First-principles data

[rev-vdW-DF2] reaction IrO(MeCp)* → IrO* + (MeCp)* on Ir(111) (remark: this method missed its lab check; the path may rise further; only an estimate, as no saddle converged): activation barrier relative to the adsorbed reactant = 1.07 eV
[rev-vdW-DF2//r2SCAN+rVV10] trimethyl(pyrrolidino)silane adsorbed on amorphous SiO2 with 4.1 F per nm², not dissociated, surface concentration 0.69E14 cm-2 (remark: not checked against measurements; one small patch, and a learned potential made the glass; the surface is metastable, as it has a lower form): binding energy to the surface (negative if bound) = -0.59 eV
[r²SCAN] β-gallium oxide [C2/m, #12], Al–H complex (Al_Ga–H_i), charge +1, at a 6-fold site of Ga, Cs symmetry, atom: the defect's H, with 1 O as neighbours: d(H···O) to the closest acceptor that O–H points towards = 2.2 Å, donor–acceptor distance d(O···O) for the closest acceptor faced by O–H = 2.97 Å, O-H···O angle to the nearest acceptor that the O-H bond points toward = 135 °
[r2SCAN on r2SCAN+rVV10 geometries] free-standing (111) slab of monoclinic (P21/c) Hf0.5Zr0.5O2 with 4 cation layers, alternately stacked hafnium and zirconium planes, uncoated (remark: not checked against measurements): surface formation energy (mean of both faces) = 1.41 J/m^2, relative energy ΔE referenced to monoclinic P21/c bulk = 540.0 meV per cation, absolute vacuum-level difference between the two surfaces = 0.01 eV
[r2SCAN-D4//ωB97X-D3(BJ)] gaseous TeO, name: tellurium monoxide (remark: this method's mean absolute error is over its lab check's limit): adiabatic electron affinity = 1.62 eV
[r2SCAN with semicore states] a-InGaZnO4 (low density, 4.75 g/cc), Zn atom (bonded to 3 O at 1.84 to 1.99 Å), defect-free, melt-quenched sample 6 (remark: such values missed their lab check; a learned potential made the glass): ⁶⁷Zn C_Q = 52.8 MHz
[transition-state theory on rev-vdW-DF2//r2SCAN+rVV10] Cu (111), bare, trimethylamine adsorbed, simulation cell cross-section 0.88 nm² (remark: this method missed its lab check on desorption): Arrhenius activation energy of molecular desorption at 250 °C = 0.69 eV, base-10 logarithm of the rate constant for desorption of the intact molecule in s⁻¹ at 150 °C = 8.3, base-10 logarithm of the rate constant for desorption of the intact molecule in s⁻¹ at 250 °C = 9.9, base-10 logarithm of the rate constant for desorption of the intact molecule in s⁻¹ at 350 °C = 11.0, base-10 logarithm of the rate constant for desorption of the intact molecule in s⁻¹ at 450 °C = 11.7
[BEEF-vdW on rev-vdW-DF2 geometries] bare (110)-oriented tungsten surface, ordered monolayer of the alcohol C18H38O (R-OH → RO* + ½ H2, R = octadecyl) (remark: not checked against measurements; a small difference, which magnifies errors): energy change per molecule added on taking the packing density from 3.54 to 4.04 per nm² (negative if energy is released) = -2.1 eV, energy change per molecule added on taking the packing density from 4.04 to 4.72 per nm² (negative if energy is released) = -2.9 eV
[r2SCAN+rVV10] TiCl4/cubic TaN(100) adsorption system (bare surface, distorted), not dissociated, surface concentration 0.65E14 cm-2 (remark: this method missed its lab check; the thin slab distorts; the surface is metastable, as it has a lower form): binding energy to the surface (negative if bound) = -5.31 eV
[ωB97M-V//r2SCAN+rVV10] OH-terminated amorphous HfO2 (6.7 OH nm⁻²), inhibitor layer of butyltrihydroxysilane (bound by Si(nBu)(OH)3 + OH* → SiC4H11O3* + H2O), simulation cell cross-section 1.19 nm² (remark: r2SCAN+rVV10 missed its lab check on layers' densities and losses; one patch of a glass that a learned potential made; sensitive to the site; some protons have moved): saturation packing density, limited by available sites or by a loss of over 1.3 eV in energy gain relative to the first molecule = 4.2 molecules per nm²
[r2SCAN+rVV10] wurtzite ZnO with Mg on 50% of the cation sites, with the dopants confined to every second basal plane, stress-free, Zn24Mg24O48 cell, uniform polarization reversal through the layered hexagonal structure (remark: this method missed its lab check; real films switch at far lower fields): intrinsic coercive field for forward switching, from the steepest slope of the energy path = 9.8 MV/cm, E_c,int from the path's maximum slope, backward direction = 9.9 MV/cm
[PBE0-D3(BJ)/SMD//B3LYP-D4 with no outer waters and a literature proton hydration energy] the aqueous half-reaction [Au(C2O4)(H2O)2]⁺ + 2 e⁻ ⇌ [Au(C2O4)(H2O)]⁻ + H2O, ligand, in any protonation state: oxalate (remark: the same calculation in ωB97M-V/SMD missed its lab check; the method's mean absolute error on like measurements is 0.38 V): standard reduction potential vs. SHE = 1.33 V
[r2SCAN on HSE06 geometries] wurtzite gallium nitride, substitutional Ni impurity at the Ga site, charge 0, spin 3/2, about C3v symmetry, nucleus: Ga with 4 N at 1.94 to 1.96 Å, 3.17 Å from the atom with the most spin, mean of 3 alike, the higher in isotropic coupling's size of 2 such (remark: the isotropic part lacks core polarization; in a test radical the isotropic part was over 25% off the all-electron value): isotropic hyperfine parameter a(⁶⁹Ga) = -4.93 MHz, ⁶⁹Ga anisotropic hyperfine parameter b (A∥ = a + 2b) = 1.09 MHz
[HSE06 on r2SCAN geometries] amorphous In-Ga-Zn-O (In:Ga:Zn = 2:1:1), In atom (neighbours O at 2.05, 2.07, 2.15, 2.21 and 2.33 Å; nearest metal In at 3.16 Å; 2.75 Å from the defect) at interstitial H (charge +1; as a hydroxyl; nearest metals Ga at 2.5 Å, Zn at 2.6 Å, In at 2.7 Å, Zn at 2.8 Å and In at 3.0 Å) (remark: such values missed their lab check, which had only other elements; a learned potential made the glass; includes a lasting rearrangement of the glass; the sign means little, as η is near 1): ¹¹⁵In quadrupole coupling C_Q (eQV_zz/h) = 209 MHz, quadrupolar asymmetry = 0.98
[vdW-DF2] Zr(NEtMe)4 adsorbed on bare Ru(0001), not dissociated, surface concentration 0.63E14 cm-2 (remark: the same calculation in r2SCAN+rVV10 missed its lab check): binding energy to the surface (negative if bound) = -1.76 eV
[PBE0-D3(BJ)] gas-phase reaction BF3(PH3) → BF3 + PH3 (remark: this method missed its lab check; a ligand is only loosely held): BDE_298 = 11.4 kJ mol⁻¹, ΔS of reaction at T = 298 K and p = 1 bar = 108 J/(mol K)
[HISS] V_O with added S near the a-Al2O3/a-InGaZnO4 interface, depth in a-InGaZnO4 = 1.5 Å, relative to interface 1 (remark: one site in one model; a nearby site is lower; a lower state of another sort isn't counted; a lower structure may be missing; not checked against measurements): sulfur binding energy (positive when bound, relative to the free atom) for a charge-conserving reaction at q = +2 = 3.14 eV, energy required to remove the S atom to a free atom, with the Fermi level at the VBM of amorphous InGaZnO4 = 3.14 eV, binding energy with respect to atomic S (positive = exothermic binding) at E_F = E_V + E_g/2 of amorphous InGaZnO4 = 3.14 eV
[GGA-PBEsol] Mg-Hf co-doped wurtzite Al0.67Sc0.33N with 4.17% Mg and 4.17% Hf on the cation sites, fully relaxed, single Al28Sc16Hf2Mg2N48 SQS, single domain (remark: the same calculation in r2SCAN+rVV10 missed its lab check): piezo coefficient d33 = 45.2 pm/V, piezo coefficient d31 = -15.9 pm/V, piezo coefficient d15 = -2.4 pm/V, thin-film piezoelectric coefficient d33,f along c, substrate-clamped = 18.54 pm/V
[HSE06 (relaxed in HSE06)] substitutional nitrogen impurity (N_O) in amorphous In-Ga-Zn-O of composition In:Ga:Zn = 1:4:1, at an O site with original Ga–O bond lengths of 1.80, 1.81 and 2.03 Å (remark: a learned potential made the glass; not checked against measurements, and a related check on crystals missed; one site in one model; includes a lasting rearrangement of the glass): E_CBM - E(+1/0) = 0.68 eV, E(+1/−1) - E_VBM = 2.25 eV, E(+1/0) - E_VBM = 2.22 eV
[r²SCAN] cubic germanium (Ge) [Fd-3m, #227], [111] tensile test at a constant confining pressure of 4 GPa, other stresses relaxed, stress and strain measured from the hydrostatically compressed state: effective elastic modulus of the slowest sound wave at tensile strain ε = 17.5% = 13.2 GPa
[ωB97M-V//ωB97X-D3(BJ)] the gas-phase dissociation APTES⁺ → CH3CH2OSi(O)(OCH2CH3)CH2CH2CH2NH2⁺ (rearranged) + C2H5, parent molecule: (3-aminopropyl)triethoxysilane (remark: not checked against measurements): D(0 K) = 0.10 eV
[r2SCAN ΔSCF] molybdenite (molybdenum disulfide) [P63/mmc, #194], O–O complex (O_S–O_S), 2H polytype, at the measured lattice, charge 0, atom: S with 3 Mo at 2.39 to 2.41 Å, 5.5 Å from the defect (remark: such values missed their lab check, which had only other elements): S 2p core-level shift relative to the perfect crystal = 0.05 eV, initial-state contribution to the S 2p core-level shift relative to the perfect crystal = 0.05 eV, core-hole screening component of the sulfur 2p XPS chemical shift vs. the defect-free crystal = 0.00 eV
[r²SCAN] oxygen vacancy (V_O) in amorphous indium gallium zinc oxide with In:Ga:Zn = 1:1:4 (remark: a learned potential made the glass; not checked against measurements; the RPA puts such levels lower in energy): sample-to-sample standard deviation of the ε(+2/0) charge transition level, each charge state at its most stable site = 0.13 eV
[r2SCAN+rVV10//rev-vdW-DF2] H* on Mo(110) with 23.2 pre-adsorbed B* per nm², cell cross-section 1.12 nm^2 (remark: the same calculation in rev-vdW-DF2 missed its lab check on clean surfaces): energy of formation from H2(g) = -0.74 eV, shift in adsorption energy vs. the clean surface (positive if weaker) = 0.07 eV